formula & case & theory & remark & energy at s = 0.27 Å relative to the initial state [meV per 4-atom cell] & energy at s = 0.55 Å relative to the initial state [meV per 4-atom cell] & energy at s = 0.86 Å relative to the initial state [meV per 4-atom cell] & energy at s = 1.07 Å relative to the initial state [meV per 4-atom cell] & energy at s = 1.28 Å relative to the initial state [meV per 4-atom cell] & energy at s = 1.62 Å relative to the initial state [meV per 4-atom cell] \\
\hline
an SnS-type monolayer of SnSiSSe (Si and Se above, Sn and S below) & uniform polarization reversal at fixed lattice, s is the path length over all atoms & r²SCAN+rVV10 & not checked against measurements; the gap closes away from the polar form, so it's sensitive to the k-mesh & 115.1 & 292.1 & 262.9 & 243.2 & 347.7 & 538.8 \\